Calculated properties

## BiSbSeTe2 (No. 8)
r2SCAN+rVV10 results
calculated band gap: 0.42 eV